Simulation summary

Within DFT (PBEsol), ZrMoSi2 (space group R-3m) is found to have a lowest optical phonon frequency at Γ (imaginary shown as negative) of 148.2 cm-1.
K8Te3Se (space group Pm-3m) was studied in DFT (PBEsol), where its electron effective mass m* equals 0.30 mₑ.